Calculated properties

We ran DFT-PBEsol on the point defect W_{Nb} (3-fold site) in N3 Nb1 Ta2 (P3, no. 143) (substitution level 1/6) and found that its ΔE_sub is 1.8 eV.